compound; space group; theory; result
K4PbI6; Pbam; DFT-LDA; atomic volume 37.6 Å³ per atom
Na2MgCd; P63/mmc; DFT (PBE); formation energy 0.00 eV atom⁻¹